La-Ni-Cd compound La2Ni2Cd (P4/mbm, no. 127) / r2SCAN+rVV10 / energy of formation: -0.32 eV/atom
silver gallium selenide AgGa15Se40 (P1, no. 1) / r2SCAN+rVV10 / energy of formation: -0.43 eV/atom